DFT results

ordered VCoSi0.25Ge0.75 [P-43m], under an applied pressure of 8 GPa | r²SCAN | volume: 13 Å³ per atom
AlZnAgTi [F-43m] | rev-vdW-DF2 | calculated band gap: 0.0 eV
zinc-blende ZnSe [F-43m], +4.5% uniaxial strain along [110], other dimensions held | HSE | calculated band gap: 2.1 eV [experiment: unstrained ZnSe (zincblende, F-43m): band gap = 2.82 eV (0 K)]
SnAl4O8 [C2/m] | HSE | calculated smallest direct gap: 5.548 eV
Zr2MoHf3C2N4 [Amm2] | HSE | net moment: 0.1 μB per atom
Al5ZrTaTi [P4/mmm] | PET-OMat-S (machine-learned potential) | energy of formation: -0.3 eV per atom
Ni9Mo2Ti [Fmmm] | HSEsol | volume: 11 Å³ per atom
POFCl2 [P21/c], under an applied pressure of 2 GPa | rVV10 | volume: 19 Å³ per atom
PtTeCl2 [P21/m] | rev-vdW-DF2 (remark: doubtful: it relaxed to a cell whose proportions differ from the given one's by over 8%) | calculated smallest direct gap: 1.408 eV
LiTaPtHg [F-43m] | DFT-LDA | hole mass (harmonic mean over directions): 0.367 m_e
AlPt2Mg [P4/mmm] | HISS | elastic Debye temperature: 347.0 K
Nb2Pt [I4/mcm] | GGA-PBEsol | density of states within about 0.2 eV of the Fermi level: 0.951 states/eV per atom
RbNaPdC2 [P3m1] | HSE | volume: 23 Å³ per atom
CuPd2Pt3 [P-3m1] | GGA-PBEsol | volume: 14 Å³ per atom
LuBaO6Br [P312], constrained to the BaLuO6I lattice | HSE | calculated smallest direct gap: 2.750 eV
SrYAu2Ga2 [P-3m1] | MACE-MPA-0 (machine-learned potential) | volume: 23 Å³ per atom